- A-type lanthana, Si-on-La substitution next to H at an interstitial site (Si(La)–H(i)), charge 0, Cs symmetry, local vibrational mode: the 5th highest of 7: r2SCAN meta-GGA (remark: its lab check passed, but had no case like this) harmonic frequency 805 cm-1, wavenumber ν̃ in the harmonic approximation for ²H on the defect's H site 800 cm-1, harmonic frequency with the defect's ²⁸Si replaced by ³⁰Si 804 cm-1
- monoclinic hafnia, Ti-on-Hf substitution next to H at an interstitial site (Ti(Hf)–H(i)), charge 0, C1 symmetry, local vibrational mode: the 2nd highest of 3, a bend or wag of H across its bond to O: PBEsol at r²SCAN's lattice harmonic frequency 944 cm-1
- α-cristobalite SiO2(101) with 4.9 single silanols per nm², band of the O-H stretch of hydrogen-bonded OH bonded to Si (one mode per cell) at the reacting site before the step O-MoCl4* + H2O → O-MoCl3(OH)* + HCl (earlier: MoCl5 binds at O-H and loses Cl as HCl), 1.6 nm² cell: DFT (PBEsol) (remark: such values missed their lab check in r2SCAN+rVV10) harmonic vibrational frequency 3428 cm-1
- Si(111), with one OH on each top Si atom, band of the torsion of OH bonded to Si (2 modes per cell) at the reacting site after the step O-H* + HfCl4 → O-HfCl3* + HCl, 1.2 nm² cell: rev-vdW-DF2 (remark: an idealized termination; the product may have lower forms) intensity-weighted harmonic frequency ΣI_iω_i/ΣI_i 498 cm-1
- bare Ge(100), with buckled dimers (p(2×2)), band of the Ge-O stretch of O bonded to Ge and Mo (one mode per cell) at the reacting site before the step MoO2Cl* → MoO2* + Cl* (earlier: MoO2Cl2 dissociates at its bond to Cl), 1.3 nm² cell: DFT (PBEsol) harmonic vibrational frequency 463 cm-1
- wurtzite aluminum nitride, vacant N site next to H at an interstitial site (Va(N)–H(i)), charge -2, Cs symmetry, local vibrational mode: the 3rd highest of 3: r2SCAN meta-GGA harmonic frequency 1173 cm-1
- β-Si3N4(0001) surface terminated with 6.0 NH2 and 6.0 NH per nm², band of the N-H stretch of NH bonded to two Si (one mode per cell) at the reacting site after the step N-H* + HfCl4 → N-HfCl3* + HCl, cell area 1.5 nm²: rev-vdW-DF2 (remark: such values missed their lab check in r2SCAN+rVV10; the product may have lower forms) harmonic vibrational frequency 3412 cm-1
- zinc-blende gallium arsenide (F-43m), N-on-As substitution next to a vacant As site (N(As)–Va(As)), charge +3, Cs symmetry, local vibrational mode: the 3rd highest of 3: RPBE at r²SCAN's lattice harmonic vibrational frequency (64-site supercell, single k-point) 392 cm-1
- 2H-MoS2 (P63/mmc), O on S's site next to P on S's site, 2H polytype, at the measured lattice, charge -1, C3v symmetry, local vibrational mode: the highest of 3: RPBE harmonic frequency 532 cm-1
- wurtzite GaN (P63mc), P on N's site next to interstitial Be, charge +2, Cs symmetry, local vibrational mode: the 3rd highest of 6, mostly of atoms other than the defect's Be, in a phonon gap: r2SCAN meta-GGA (remark: its lab check passed, but had no case like this) harmonic frequency 505 cm-1
- amorphous InGaZnO4 with 6.9 OH per nm², gain peak (mostly the scissor of CH2 bonded to C and O) in the infrared difference spectrum (after less before, reacting groups only, field normal to the surface, 20 cm-1 line width) of the step O-H* + Si(OEt)4 → O-Si(OEt)3* + EtOH, 1.2 nm² cell: r²SCAN+rVV10 (remark: such values missed their lab check in r2SCAN+rVV10; one small patch, and a learned potential made the glass; the product may have lower forms) harmonic vibrational frequency 1507 cm-1
- cuprite copper(I) oxide, Na-on-Cu substitution next to H at an interstitial site (Na(Cu)–H(i)), charge +1, C1 symmetry, local vibrational mode: the 3rd highest of 6, a bend or wag of H across its bond to O: PBEsol at r²SCAN's lattice (remark: the structure may be metastable in r2SCAN) harmonic frequency 741 cm-1
- Ir(111) covered by a quarter monolayer of fcc-hollow O in a (2×2) structure, band of the bend of CH bonded to two C and Ru (mixed with the C-C stretch of CH bonded to two C and Ru; the 4th highest in wavenumber of 7 such; one mode per cell) at the reacting site after the step RuCp2 → C10H9Ru* + H* (RuCp2 dissociates at a C-H bond of a ring), cell area 1.0 nm²: rev-vdW-DF2 (remark: such values missed their lab check in r2SCAN+rVV10; the product may have lower forms) harmonic vibrational frequency 1165 cm-1
- B4 zinc oxide, Al-on-Zn substitution next to a Cu-on-Zn substitution (Al(Zn)–Cu(Zn)), charge 0, C1 symmetry, local vibrational mode: the highest of 7, mainly a stretch of O-Al: r2SCAN meta-GGA (remark: its lab check passed, but had no case like this; the structure may be metastable in r2SCAN) harmonic frequency 759 cm-1, harmonic frequency ω with an O atom 1.75 Å away from the defect's Al labeled as ¹⁸O instead of ¹⁶O 734 cm-1